DFT results

At the HSE06 + one-dimensional multiphonon theory level, Ni_{i} in monoclinic HfO2 (total magnetic moment 1 μB for q = -1 and 0 μB for q = -2) (remark: one charge is never the lowest (negative U); a lower electronic state was found; one vibration describes it poorly; such values missed their lab check badly, and real capture can be far faster) shows a direct multiphonon electron capture cross-section at room temperature, charge state -1 of 2.8e-20 cm², a direct multiphonon electron capture cross-section at 150 K, charge state -1 of 4.7e-24 cm², a direct multiphonon electron capture cross-section at 450 K, charge state -1 of 8.5e-19 cm², a direct multiphonon electron capture coefficient at room temperature for the defect in charge state -1 of 2.6e-13 cm³/s and an activation energy of the electron capture cross-section near 300 K, charge state -1 of 0.25 eV.
At the ωB97M-V/SMD//B3LYP-D4 level, the aqueous Ti(OH)3-OTi(OH)3 + Cl⁻ reaction (Ti–O cleavage, TiO2 cluster model) (extra explicit waters: 3, etchant: 1 M, path: new group binds to the metal first) (remark: this method missed its lab check; the change with temperature is unreliable; the metal has fewer neighbors than in many solids, so may react far more easily than its film; the metal may hold too few waters; ωB97M-V's barriers on metals are below measured ones; forms with a further bridge, which can be much lower, were left out) shows a largest free energy barrier at 80 °C measured from the reactants or any preceding minimum of 61.0 kJ/mol and a log10 of the pseudo-first-order Eyring rate constant per bond in s⁻¹ at 80 °C and 1 mol/L etchant of 3.9.
At the HSE06 ΔSCF on r²SCAN geometries level, an O atom (neighbours In at 2.06 Å (which has 5 O), In at 2.09 Å (5 O), In at 2.13 Å (5 O)) in amorphous In-Zn oxide (In:Zn = 2:1) (defect-free, quenched sample 8) (remark: not checked against measurements; a learned potential made the glass) shows an O 1s core-level shift (CLS) from the mean O binding energy in the pristine film of -0.14 eV.
According to r²SCAN+rVV10//rev-vdW-DF2, HCOO on Mo(321) with 2.7 preadsorbed CH2CHCH2 per nm² (simulation cell of 1.11 nm² in the surface plane) (remark: the same calculation in rev-vdW-DF2 missed its lab check on clean surfaces) has an E_form (ref. H2O(g), CH4(g), H2(g)) of -0.12 eV and a ΔΔE_ads vs. clean surface (positive = weaker binding) of 0.27 eV.